First-principles data

[r2SCAN+D3(BJ)] O (space group P42/mnm): maximum site-projected spin moment = 0.659 μB
[vdW-DF2] ordered FeSn₀.₅Si₀.₅ (space group #123), on the lattice of Fe2GaSi: density of states within about 0.2 eV of the Fermi energy = 0.366 states/eV per atom, Fermi-surface average of vF = 2.858 10⁵ m/s
[rVV10] ordered WS₁.₅Se₀.₅ (space group #160), -2.4% biaxial strain in the (0001) plane: strain energy per atom = 18.49 meV/atom, mean biaxial stress (tension positive) = -6.649 GPa
[PBEsol] Nb2AlC MAX phase (space group P63/mmc): ρ = 6.527 g/cm^3, average nearest-neighbor distance ⟨dNN⟩ = 2.340 Å, unit-cell edge length a = 3.089 Å, cell length c = 13.84 Å, average Nb-site bond length (3 nearest neighbors) = 2.168 Å [experiment: density 6.34 g/cm³ (polycrystal), a = 3.1, c = 13.8 Å (MAX phase)]
[r²SCAN] Al₅Co₄W (space group #123): density of states within about 0.2 eV of the Fermi energy = 0.550 states/eV per atom
[N12] Au₆Ta₇ (space group #166): calculated electronic band gap = 0.00 eV
[r2SCAN+rVV10] Te₆TiVZr (space group #8), -0.8% biaxial strain in the (001) plane: total magnetic moment per atom = 0.20 μB per atom
[MS-PBEl] Zr3HfCN3 (space group P4/mmm): density of states within about 0.2 eV of the Fermi energy = 0.277 states/eV per atom
[PBEsol] O₁₂Sc₆W (space group #148), +2.4% biaxial strain in the (0001) plane, other dimensions held: mean biaxial stress (tension positive) = 8.402 GPa
[r2SCAN+rVV10] C₁₁H₈BrN₃O (space group #2), at 3 GPa: reciprocal of the direction-averaged inverse hole effective mass = 1.854 m_e
[optB88-vdW] CaCl₆CsSb (space group #149), +1% biaxial strain in the (0001) plane: calculated electronic band gap = 3.40 eV
[r²SCAN] GaPt₆W (space group #123): c33 = 347.3 GPa, c44 = 88.28 GPa, νH = 0.352, longitudinal sound velocity vl (polycrystalline) = 4.389 km/s, transverse sound velocity vt of the polycrystalline aggregate = 2.098 km/s, Debye temperature from elastic wave velocities = 283.4 K
[PBEsol] AuNi2In2 (space group I4mm): formation energy from the elements = 0.04 eV/atom
[HSE06] half-Heusler GePtTi (space group #216), +1.5% uniaxial strain along [110], other dimensions held (remark: doubtful): CBM effective mass = 1.55 m_e
[HSE06] AlGa4NP4 (space group R3m), -3% biaxial strain in the (0001) plane: calculated electronic band gap = 0.74 eV
[PBEsol+SOC] ZrAuF6 (space group Fm-3m): calculated electronic band gap = 0.00 eV